DFT results

## orthorhombic Ag-Al compound Ag₄Al₃ (space group Immm), -1% biaxial strain in the (001) plane
vdW-DF-cx results
electronic DOS in a window of about ±0.2 eV centered on the Fermi energy: 0.255 states/eV per atom

## YTiNi4Ga2 (space group P-6m2), on the lattice of YScNi4Ga2
SOGGA results
electronic DOS in a window of about ±0.2 eV centered on the Fermi energy: 0.759 states/eV per atom

## B2 AlMo
HSEsol results
electronic DOS in a window of about ±0.2 eV centered on the Fermi energy: 1.061 states/eV per atom
average Fermi velocity: 5.536 10⁵ m/s

## tetragonal Mg-Cu-In compound Mg₃Cu₂In (space group P4/mmm)
DFT-r2SCAN results
electronic DOS in a window of about ±0.2 eV centered on the Fermi energy: 0.288 states/eV per atom

## hexagonal Ti₃ZnAl₃Si₂ (titanium zinc aluminum silicide) (space group P6̄2m), on the lattice of Sc3ZnAl3Si2
DFT (LDA) results
electronic DOS in a window of about ±0.2 eV centered on the Fermi energy: 0.778 states/eV per atom
highest spin magnetic moment among all atomic sites: 0.000 μB

## rhombohedral Y₅C (yttrium carbide) (space group R3̄m), on the lattice of La5C
optPBE-vdW results
electronic DOS in a window of about ±0.2 eV centered on the Fermi energy: 1.367 states/eV per atom

## LaYCuZn (space group P4mm), on the lattice of LaYAuZn
DFT-r2SCAN results
electronic DOS in a window of about ±0.2 eV centered on the Fermi energy: 0.927 states/eV per atom
average Fermi velocity: 3.139 10⁵ m/s
free-carrier plasma energy averaged over all directions: 3.911 eV
ab-plane unscreened plasma frequency: 4.163 eV
c-axis unscreened plasma energy: 3.351 eV
ρ0λ averaged over transport directions: 14.07 10⁻¹⁶ Ω m²

## Ru2GaAl (space group P4/mmm), on the lattice of Co2GaAl
DFT-HSE06 results
electronic DOS in a window of about ±0.2 eV centered on the Fermi energy: 0.556 states/eV per atom
average Fermi velocity: 6.073 10⁵ m/s

## tetragonal MnCo₂CuN (manganese cobalt copper nitride) (space group P4/mmm)
DFT-PBEsol results
electronic DOS in a window of about ±0.2 eV centered on the Fermi energy: 0.961 states/eV per atom
near-EF spin polarization: -16.38 %
highest spin magnetic moment among all atomic sites: 2.115 μB

## tetragonal Sc₂TiAlC (scandium titanium aluminum carbide) (space group P4/mmm)
HSE12s results
electronic DOS in a window of about ±0.2 eV centered on the Fermi energy: 0.388 states/eV per atom

## AgMgSn (space group I4mm), on the lattice of AgInSn
WC results
electronic DOS in a window of about ±0.2 eV centered on the Fermi energy: 0.398 states/eV per atom

## W5Mo3 (space group Pm)
DFT-PBEsol results
electronic DOS in a window of about ±0.2 eV centered on the Fermi energy: 0.468 states/eV per atom
G_Hill: 128.6 GPa
VRH-averaged elastic modulus E: 337.7 GPa
Poisson's ratio (Voigt–Reuss–Hill average): 0.313
longitudinal wave speed cL in a polycrystal: 5.461 km/s
vt (polycrystal): 2.849 km/s

## orthorhombic Ti-Sn compound TiSn₂ (space group Fddd)
r²SCAN+SOC results
electronic DOS in a window of about ±0.2 eV centered on the Fermi energy: 0.401 states/eV per atom

## CrB-type VB (space group Cmcm), -2.4% uniaxial strain along [010], other dimensions held
HISS results
electronic DOS in a window of about ±0.2 eV centered on the Fermi energy: 0.182 states/eV per atom
average Fermi velocity: 4.887 10⁵ m/s
energy relative to the unstrained structure: 12.82 meV/atom
uniaxial stress (tension positive): -20.38 GPa

## TiSn2Se6 (space group C2/m), on the lattice of ZrSn2Se6
OFR2 results
electronic DOS in a window of about ±0.2 eV centered on the Fermi energy: 0.168 states/eV per atom

## monoclinic TlOsOCl₄ (space group C2/m), +3% biaxial strain in the (100) plane, other dimensions held
r²SCAN+rVV10 results
electronic DOS in a window of about ±0.2 eV centered on the Fermi energy: 0.526 states/eV per atom
energy relative to the unstrained structure: 21.34 meV/atom
mean in-plane normal stress in the tension-positive convention: 4.774 GPa